We ran RPBE on rescaled r2SCAN geometries on S at a vacancy trap on the Mo sublattice of Mo3Si (space group Pm-3n) (remark: not checked against measurements) and found that its log₁₀(N_vac/N_host) for a trapped S fraction of 0.5 at T = 100 °C is -73.4, its log₁₀(N_vac/N_host) for a trapped S fraction of 0.5 at T = 400 °C is -40.8 and its log₁₀(N_vac/N_host) for a trapped S fraction of 0.5 at T = 800 °C is -25.7.